formula & space group & system & functional & remark & specific surface energy [J/m^2] \\
\hline
HfTi10MnB24 & Cmmm & (043) surface & r²SCAN & - & 3.1 \\
Sn$_2$Al$_3$Nb$_{15}$ (01$\bar{1}$8) & R32, rhombohedral & - & r²SCAN & - & 2.1 \\
Cu$_8$YSr$_3$O$_{16}$ (111) & P$\bar{4}$, tetragonal & - & r²SCAN & - & 1.3 \\
ZnCuMn$_2$ (110) & P4mm, tetragonal & - & r²SCAN & - & 1.3 \\
Fe2Co4AlGe & P4/mmm & (112) surface & r²SCAN & - & 2.3 \\
Co$_8$B (210) & Fm$\bar{3}$m, cubic & - & r²SCAN & - & 2.3 \\
Fe$_2$GeO$_5$ (100) & Pmc2$_1$, orthorhombic & - & r²SCAN & may be polar & 1.3 \\
Heusler Pd2TiSn & Fm-3m & (211) surface & r²SCAN & - & 1.4 \\
Cs$_4$Sb$_2$I$_3$Cl$_9$ (100) & P4mm, tetragonal & - & r²SCAN & may be polar & 0.1 \\
WBeN$_2$ (0001) & R3m, rhombohedral & - & r²SCAN & may be polar & 2.4 \\
K4MgP2 & R-3m & (0001) surface & r²SCAN & - & 0.2 \\
BiIn$_2$V$_9$ (20$\bar{2}$1) & P$\bar{3}$c1, trigonal & - & r²SCAN & - & 1.8 \\
Si$_2$O$_3$Se (011) & Ima2, orthorhombic & - & r²SCAN & may be polar & 1.8 \\
GaTlK$_2$O$_4$ (100) & I$\bar{4}$, tetragonal & - & r²SCAN & - & 0.8 \\
InV$_6$Sb (211) & Pm$\bar{3}$, cubic & - & r²SCAN & - & 1.9 \\
GeSe (100) & P2$_1$3, cubic & - & r²SCAN & - & 0.1 \\